According to r²SCAN, In2BiSbS6 (Pmn21) has a volume per atom of 24.6 Å^3/atom.